First-principles data

## SrCaPtAl [R3m, No. 160]
r2SCAN+rVV10 results
interband ε2 (0.5 eV): 94
interband ε2 (0.75 eV): 23
interband ε2 (1 eV): 10
interband ε2 (1.25 eV): 9.8
interband ε2 (1.5 eV): 8.9
interband ε2 (2 eV): 6.9